Computed values

compound  space group  system  method  remark  result
amorphous In-Ga-Zn-O (In:Ga:Zn = 1:3:6)  -  O atom (bonded to 1 In and 2 Ga; 3.42 Å from the defect) at an O vacancy (charge +2; the missing O was bonded to 1 In, 1 Ga and 2 Zn; nearest metals Ga at 2.2 Å, Zn at 2.2 Å, Zn at 2.3 Å, In at 2.5 Å and Zn at 2.9 Å)  HSE06 on r2SCAN geometries  such values missed their lab check; a learned potential made the glass  oxygen-17 quadrupolar coupling C_Q 4.62 MHz
bare Ir(111)  -  band of the antisymmetric C-H stretch of CH3 bonded to C (4 modes per cell) at the reacting site after the step ZnEt* → Zn* + Et* (earlier: ZnEt2 dissociates at its bond to Et), 1.0 nm² cell  DFT-PBEsol  such values missed their lab check in r2SCAN+rVV10; the product may have lower forms  intensity-weighted mean harmonic frequency 2951 cm-1
hydroxylated cubic bixbyite In2O3(111) (3.4 bridging OH/nm²)  -  O atom (in C2H6InO3; bonded to C and O) of the adsorbed product of the step O-InMe2* + O3 → O-InMe(CH2-OOOH)* (earlier: InMe3 binds at O-H and loses Me as CH4), coverage 0.56 per nm²  HSE06 ΔSCF on r2SCAN+rVV10 geometries  not checked against measurements; the product may have lower forms; less sure, as electrons probably drifted into a level that the hole pulls down  O 1s BE shift (reference: O attached to O in O3 vapor) -3.64 eV
O_i near the a-HfO2/a-InGa3Zn2O8 interface  -  3.4 Å into the amorphous HfO2 from interface 2, bonded to 2 Hf + 1 O at charge +2, bonded to 3 Hf at charge -2  DFT-r2SCAN  one site in one model; a metastable level in HSE06; the glass itself may hold the carrier; includes a wider rearrangement of the stack; not converged with the cell's size; the same calculation in HSE06 missed its lab check  (+1/0) charge transition level above the a-InGa3Zn2O8 VBM 0.50 eV
zincblende ZnS  F-43m  Al_{Zn}, charge +1, atom: Zn with 4 S at 2.32 to 2.40 Å, 3.8 Å from the defect  DFT-r2SCAN  -  ground-state Bader charge of Zn 0.94 e; Zn Bader charge variation ΔQ with respect to the perfect lattice 0.00 e
F-43m ZnSe containing 3.4×10²⁰ cm⁻³ of Br_Se defects (1.56% of Se sites)  -  periodic array of neutral dopants, at the undoped r2SCAN lattice, no spin-orbit coupling  TASK on r2SCAN geometries  not checked against measurements  host-core-aligned shift of the valence band maximum (VBM) with doping -0.028 eV; VBM spectral weight 97 %; projection of the VBM state onto Br 0.2 %; CBM energy of the doped crystal relative to the pristine CBM, after alignment at the host cores -0.056 eV; CBM spectral weight 99 %; projection of the CBM state onto Br 0.6 %
the aqueous cleavage of the Ta-O bond of TaO(OH)2-OTaO(OH)2 (a cluster model of Ta2O5) by water (helped by NH3)  -  3 further explicit waters, etchant at 1 mol/L, hydrolysis  LC-ωPBE-D3(BJ)/SMD//B3LYP-D4  this method missed its lab check; includes the metal's uptake of water; the metal may hold too few waters; forms with a further bridge, which can be much lower, were left out  complexation free energy at 25 °C (reactant complex minus separated reactants) -124.9 kJ/mol; ΔGPC relative to isolated reactants (T = 25 °C) -64.0 kJ/mol
HfSiO4  I41/amd  Pb on Si's site, in the growth that favours it most, with chemical potentials relative to the elements of -1.45 eV for Pb and -7.1 eV for Si  r2SCAN with HSE06 band edges  not converged with the cell's size; an unsure finite-size correction; not checked against measurements  charge-state +4 formation energy (EF at the VB maximum) 1.90 eV; charge-state +3 formation energy (EF at the VB maximum) 1.69 eV
interstitial H in a non-crystalline In-Ga-Zn mixed oxide (In:Ga:Zn = 2:1:3 by moles of metal)  -  mean over samples  HISS + transition-state theory with r2SCAN prefactors  a learned potential made the glass; the activation energy is too high, to judge by measurements  log₁₀ Dq (cm² s⁻¹), q = +1, at 100 °C -19.5
gaseous MoH5  -  name: molybdenum pentahydride  binary-encounter-Bethe (BEB) theory on Hartree-Fock orbitals with an ωB97M-V threshold  not checked against measurements  total electron-impact ionization cross section at 10 eV 0.0651 Å²; total electron-impact ionization cross section at 12 eV 0.227 Å²
V2AlC  P63/mmc  Pd migration by the vacancy mechanism, on Al's site, paired with a vacancy of Al  DFT-r2SCAN  not checked against measurements; activation energies built on it missed their lab check  barrier to migration parallel to the (001) plane 0.92 eV; E_saddle,max (solute hops) − E_min (solute–vacancy pair) 0.92 eV
the reaction N2H4* → 2 NH2* on Rh(111) precovered with 1.3 hfac per nm²  -  1.57 nm² cell, hfac: hexafluoroacetylacetonate  optB88-vdW//rev-vdW-DF2  the same calculation in rev-vdW-DF2 missed its lab check on clean surfaces' barriers; the clean surface's cell may differ in width  difference in gas-referenced transition-state energy between the covered and clean surfaces (covered − clean) -0.41 eV
the reaction cyclo[C(CH3)(SiI3)CHCHCHCH]* → cyclo[C(CH3)(SiI2)CHCHCHCH]* + I* on Si-terminated HfSi(210) (axes b < c < a)  -  -  harmonic transition-state theory on RPBE//rev-vdW-DF2  the barrier may be too low, as DFT didn't follow the whole path; it probably has a faster way to split  log10 of the reverse rate coefficient in s⁻¹ per surface site at 300 °C, for unit coverages of the reacting species -1.9; log10 of the reactive sticking coefficient at 300 °C -5.8
Ga2O3 in the amorphous state  -  O atom (neighbours Ga at 1.83 Å (which has 3 O), Ga at 1.89 Å (3 O), Ga at 2.01 Å (6 O); 2.16 Å from the defect) at an O vacancy with one H 2.9 Å away (charge 0; as H on metal; the missing O was bonded to 3 Ga; the metals nearest to the vacant site are Ga at 1.4 Å, Ga at 1.8 Å, Ga at 2.6 Å, Ga at 3.4 Å and Ga at 3.5 Å)  DFT-r2SCAN  a learned potential made the glass; this form is never the stable one in HSE06  atomic s spin population ρs in the PAW sphere 0.005 electrons; atomic p spin population (PAW sphere) 0.067 electrons
indium gallium oxide (amorphous, 3 In per 1 Ga)  -  In atom (bonded to 6 O; 2.91 Å from the defect) at interstitial H (charge -1; as a hydroxyl; nearest metals Ga at 2.3 Å, In at 2.7 Å, In at 2.8 Å, In at 2.9 Å and In at 3.1 Å)  HSE06 on r2SCAN geometries  such values missed their lab check, which had only other elements; a learned potential made the glass; metals trap two of the electrons, and in HSE06 such forms are almost never as stable as charge +1; includes a lasting rearrangement of the glass  indium-115 quadrupolar coupling C_Q 185 MHz
reaction Hf(N(CH3)2)3(Cp)* + H* → Hf(N(CH3)2)3* + CpH* on Hf/N-terminated HfN(100)  -  -  harmonic transition-state theory on RPBE//rev-vdW-DF2  the path may rise further; only an estimate, as no saddle converged  log10 k_fwd (s⁻¹ per site, unit coverages) at 200 °C -17.6; log10 k_fwd (s⁻¹ per site, unit coverages) at 300 °C -12.6; log10 k_fwd (s⁻¹ per site, unit coverages) at 400 °C -9.0; log10 of the reverse rate coefficient in s⁻¹ per surface site at 300 °C, for unit coverages of the reacting species -20.8
the reaction (CH3)3CNH2* → CH3C(CH2)(CH3)NH2* + H* on Mo(110) precovered with 3.6 N(CH3)2 per nm²  -  1.12 nm² cell  rev-vdW-DF2  the layer rearranges into a higher form than its reference, and a lower one may exist  r(C···H) of the scissile bond in the transition structure 1.53 Å; magnitude of the imaginary frequency at the transition state in the rigid-slab approximation 1148 cm-1; q_Bader(ads) at the TS -0.40 e; zero-point energy correction to the forward activation energy -0.17 eV
O vacancy adjacent to the Ge(001)/GeO2 interface in model 2  -  1.5 Å into the Ge from interface 1, total charge 0, reaction: Ge-Ge + H2O → Ge-OH + H-Ge  r2SCAN + transition-state theory with a kT/h prefactor  one path at one site in one model; the products have a lower arrangement; not checked against measurements  log10 kr (s⁻¹, ZPE-corrected, T = 125 °C) 5.8; log10 kr (s⁻¹, ZPE-corrected, T = 400 °C) 8.9
hexagonal La2O3  P-3m1  N on O's site next to interstitial H, charge -1, spin 1/2, on the O site with 6 La at a mean 2.73 Å, about C3v symmetry, nucleus: N with 1 H at 1.05 Å and 6 La at 2.67 to 2.83 Å, part of the defect, 1.05 Å from the atom with the most spin  DD-PBE0 on HSE06 geometries  this charge is never the stable one  isotropic part of the nitrogen-14 hyperfine tensor 2.63 MHz; ¹⁴N dipolar HFCC A_dip (A∥ = A_iso + 2A_dip) 1.93 MHz; ¹⁴N nuclear quadrupole coupling constant 2.89 MHz; Voronoi spin population of the atom 0.051 electrons
monoclinic HfO2  -  Ti_{Hf}–H_{i} center, net spin 0 μB at charge -1 and 1 μB at charge -2, in a metastable form at charge -1  DFT-r2SCAN  one charge is never the lowest (negative U); the pair isn't bound at some charges; from an extrapolated curve; such barriers missed their lab check, and real ones can be far lower  classical electron-capture energy barrier from the crossing of the configuration-coordinate curves, initial charge -1 0.01 eV
hydroxylated (101) face of α-cristobalite SiO2 with 4.9 OH nm⁻² present as single silanols  -  band of the bend of OH bonded to Si (mixed with the Si-O stretch of OH bonded to Si; motion of the slab's own bonds; the lower in wavenumber of 2 such; 2 modes per cell) at the reacting site after the step Hf-O-H* + HfCl4 → Hf-O-HfCl3* + HCl (earlier: HfCl4 binds at O-H and loses Cl as HCl, then H2O replaces the grafted group's Cl with OH, releasing HCl (three times)), 1.6 nm² cell  r2SCAN+rVV10  the product may have lower forms  contribution of the assigned motion to the band 65 %
elementary step ZrF4(ads) + H(ads) → ZrF3(ads) + HF(ads) on D023-ZrAl3(110) (Al termination)  -  -  rev-vdW-DF2  this method missed its lab check; a lower minimum lies just before the saddle  reaction barrier referenced to the separately adsorbed reactants 3.11 eV
zincblende GaP  -  Cu_{Ga}, charge 0, spin 1, about C3v symmetry, nucleus: Cu with 4 P at 2.27 to 2.32 Å, part of the defect and with the most spin  r2SCAN on HSE06 geometries  sensitive to the k-mesh  Voronoi spin population of the atom 0.373 electrons
monoclinic ZrO2  P21/c  Ge_{Zr}, neutral, 1e20 defects/cm³, 300 K, relaxation-time approximation  r2SCAN + T-matrix and Boltzmann transport  this method missed its lab check; the host's anharmonic force constants fit less well than usual  frequency at which the cumulative κL reaches 50% of its total 2.7 THz; MFP below which phonons contribute 50% of the lattice thermal conductivity 24 nm